Calculated properties

[r2SCAN] AlH6K2Na (space group Fm-3m): energy to give off H2 = 1.11 eV per molecule, mass that the first step gives off as H2 = 2.75 %
[r2SCAN+rVV10] FeH(OH)F2·H2O (space group C2/m), species: H2, start: crystal (remark: the crystal is unstable): energy to give off H2 = -1.04 eV per molecule
[r2SCAN] beta-sodium tetrahydroborate (space group P4_2/nmc): energy to give off H2 = 0.96 eV per molecule, mass that the first step gives off as H2 = 5.77 %
[r2SCAN] CoH6K2Li (space group Fm-3m), species: H2: energy to give off H2 = 0.55 eV per molecule, mass that the first step gives off as H2 = 0.67 %
[r2SCAN] GaH2Na (space group Pnma): energy to give off H2 = 0.29 eV per molecule, mass that the first step gives off as H2 = 1.33 %
[r2SCAN] H6ScY2 (space group I4/mmm): energy to give off H2 = 2.25 eV per molecule, mass that the first step gives off as H2 = 0.88 %
[r2SCAN] H6Na2Pt (space group Fm-3m): energy to give off H2 = 0.79 eV per molecule, mass that the first step gives off as H2 = 0.82 %
[r2SCAN] AlH6K2Li (space group P-3m1) (remark: the crystal is unstable): energy to give off H2 = 0.97 eV per molecule
[r2SCAN] alpha-potassium aluminum hydride: energy to give off H2 = 0.50 eV per molecule, mass that the first step gives off as H2 = 2.16 %